With GGA-PBEsol, we obtain for orthorhombic Hf<sub>2</sub>PbGeO<sub>8</sub> (Cmmm, orthorhombic) a conduction-band effective mass of 0.27 m0.

With LDA, we obtain for B2 CoSi (-2.25% biaxial strain parallel to (001)) an atomic volume of 10 Å^3/atom.